DFT results

Pb₂SeTe (space group R-3m)
functional: DFT (LDA)
volume: 29.5 Å³ per atom

KNaMg₂As₂ (space group P4mm), +1.5% biaxial strain in the (100) plane
functional: DFT-PBE
calculated band gap: 0.77 eV

MoAs2 (space group C2/m)
functional: DFT-PBEsol
density of states within about 0.2 eV of the Fermi level: 0.345 states/eV per atom

hafnium germanate (HfGeO₄) (space group I4₁/a), -1% uniaxial strain along [100]
functional: DFT-PBE
calculated band gap: 4.08 eV

germanium(II) selenide (GeSe), two-dimensional (2D) nanosheet, +4.8% uniaxial strain along a shortest lattice vector, other dimensions held
functional: PET-OMAD-S (machine-learned potential)
energy relative to the unstrained cell: 12.85 meV/atom
uniaxial stress, positive in tension: 2.051 N/m

Zr₃Ti₂N₅ (space group C2/m), -4.5% biaxial strain in the (100) plane, other dimensions held
functional: rev-vdW-DF2
density of states within about 0.2 eV of the Fermi level: 0.353 states/eV per atom

Ge3Si3N8 (space group P-6), -3% biaxial strain in the (0001) plane
functional: HSE06@PBE
calculated band gap: 4.86 eV

dipraseodymium trioxide (Pr₂O₃) (space group P-3m1), +1% uniaxial strain along [0001], other dimensions held
functional: DFT-HSE06
largest spin moment on one atom: 1.892 μB

LaGeSi (space group I-4m2)
functional: DFT-PBE
lattice constant a: 4.284 Å
lattice constant c: 15.08 Å
density: 5.751 g/cm³
mean distance to the nearest neighbour: 2.713 Å

CdHg₅Te₆ (space group C2), +3% biaxial strain in the (001) plane, other dimensions held
functional: HSE06@PBE
calculated band gap: 1.16 eV

β-NaFeO2-type magnesium silicon nitride, +2.4% biaxial strain in the (010) plane
functional: PET-OMat-S (machine-learned potential)
volume: 11.2 Å³ per atom

NbCo2Mo (space group P4mm)
functional: DFT-PBEsol
density of states within about 0.2 eV of the Fermi level: 1.109 states/eV per atom
mean Fermi velocity: 2.931 10⁵ m/s
Drude plasma energy (mean over directions): 5.406 eV
Drude plasma energy (in the basal plane): 5.806 eV
Drude plasma energy (along c): 4.501 eV
resistivity times mean free path, ρλ (mean over directions): 6.590 10⁻¹⁶ Ω m²

Ni4SiGe3 (space group Pm), +2% biaxial strain in the (100) plane
functional: DFT-PBE
density of states within about 0.2 eV of the Fermi level: 0.310 states/eV per atom
mean in-plane stress, positive in tension: 3.312 GPa

bismuth iron oxide (BiFeO₃) (space group R3c), spins alternating (0001) planes
functional: DFT-r2SCAN
calculated band gap: 1.82 eV

orthorhombic lanthanum scandium oxide
functional: WC
remark: doubtful: it includes the strain energy of another functional's geometry
formation energy: -3.70 eV per atom

ThTc₂Si₂ (space group I4/mmm), +1.6% biaxial strain in the (001) plane
functional: DFT-r2SCAN
lowest optical phonon at the zone centre (negative if imaginary): 74.76 cm⁻¹

BiSbTe₃ (space group C2/m)
functional: DFT (LDA)
formation energy: -0.11 eV per atom

FePd (space group P63/mmc), -1% biaxial strain in the (0001) plane
functional: DFT-PBEsol
density of states within about 0.2 eV of the Fermi level: 0.741 states/eV per atom
mean Fermi velocity: 3.978 10⁵ m/s
spin polarisation near the Fermi level: -61.48 %
largest spin moment on one atom: 2.833 μB
mean in-plane stress, positive in tension: -3.870 GPa
experiment: unstrained FePd (CuAu type, P4/mmm): ordered moment 2.9 μB (for Fe, ordered state)

zinc-blende BP (space group F-43m)
functional: PBE+D4
hole mass (harmonic mean over directions): 0.281 m_e

GeSiCSn (space group Cm), +1.5% biaxial strain in the (001) plane
functional: DFT-PBE
longest distance from Si to its first shell of neighbours: 2.067 Å
strain normal to the (001) plane: -0.997 %

rock salt muriate of potash (space group Fm-3m), -3.6% biaxial strain in the (001) plane, other dimensions held
functional: PBE+D3(BJ)
energy relative to the unstrained cell: 15.19 meV/atom
mean in-plane stress, positive in tension: -2.441 GPa

Pb₂ZrSnO₆ (space group R3m), +1.6% biaxial strain in the (0001) plane
functional: DFT (LDA)
volume: 14.1 Å³ per atom

GeSi₉ (space group Cm), +1% uniaxial strain along [010]
functional: GFN1-xTB (tight binding)
hole mass (harmonic mean over directions): 0.284 m_e
energy relative to the unstrained cell: 0.828 meV/atom
uniaxial stress, positive in tension: 1.182 GPa

PtNiSi₂ (space group Pmc2₁), -3% biaxial strain in the (100) plane
functional: DFT-PBE
calculated band gap: 0.00 eV

Sr2FeTeO6 (space group Fm-3m)
functional: r2SCAN+rVV10
net magnetic moment: 0.41 μB per atom

MgAgInSn (space group F-43m)
functional: DFT-PBE
remark: doubtful: it includes the strain energy of another functional's geometry
formation energy: 0.08 eV per atom

CdNi₃O₄ (space group Pm-3m), +0.5% uniaxial strain along [111]
functional: DFT-PBE
density of states within about 0.2 eV of the Fermi level: 0.222 states/eV per atom

tin(IV) oxide (SnO₂) (space group P3₂21)
functional: DFT-PBE
calculated smallest direct gap: 1.934 eV
experiment: SnO2 (P42/mnm): band gap 3.6 eV (n-type)

tungsten(IV) sulfide (WS₂), two-dimensional (2D) nanosheet, +1.6% biaxial strain in its plane
functional: HSE06@PBE
ionization potential: 5.82 eV

BaSrTiSnO6 (space group Pmmm), +2.4% biaxial strain in the (100) plane
functional: DFT (LDA)
longest distance from Sr to its first shell of neighbours: 2.890 Å
strain normal to the (100) plane: -1.392 %

aluminium nitride (AlN) (space group F-43m), +2.4% uniaxial strain along [111], other dimensions held
functional: DFT-PBEsol
energy relative to the unstrained cell: 7.991 meV/atom
uniaxial stress, positive in tension: 10.21 GPa

CdSiSeTe2, sheet, +1% uniaxial strain in its plane, at right angles to a shortest lattice vector
functional: DFT-PBE
energy relative to the unstrained cell: -0.031 meV/atom
uniaxial stress, positive in tension: 0.221 N/m